Sc3SiSe2 (space group C2/m, No. 12) (Immm order) was studied in MACE-MPA-0 (machine-learned potential), where its E − E(C2/c ordering) equals -1.102 meV per atom.
NaSbTe2 (space group P1) (P1 order with 58% unlike pairs) was studied in Hartree-Fock (remark: doubtful: it includes the strain energy of another functional's geometry), where its E − E(C2/c ordering) equals 61.95 meV per atom.
Pd4AgAu2 (space group C2/m, No. 12) was studied in LDA (remark: doubtful: it includes the strain energy of another functional's geometry), where its E − E(C2/c ordering) equals -0.084 meV per atom.